Computed values

With r2SCAN with HSE06 band edges, we obtain for substitutional nitrogen on the oxygen site in Li$_4$InAsO$_6$ (C2, monoclinic) (site 4c at 0.22 0.3 0.73) an emission width at 300 K (electron capture at charge 0) of 0.76 eV. With HSE06 hybrid DFT, we obtain for Ir on Ta's site in B-Ta2O5 (C2/c) an emission width at 300 K (electron capture at charge 0) of 0.69 eV. With r2SCAN+rVV10 with HSE06 band edges, we obtain for P on S's site in 1T-HfS2 (P-3m1) an emission width at 300 K (electron capture at charge 0) of 0.39 eV. With r2SCAN with HSE06 band edges, we obtain for an yttrium vacancy in Y$_3$CuSiS$_7$ (P6$_3$, hexagonal) (remark: further charges may be stable) an emission width at 300 K (electron capture at charge -2) of 0.32 eV.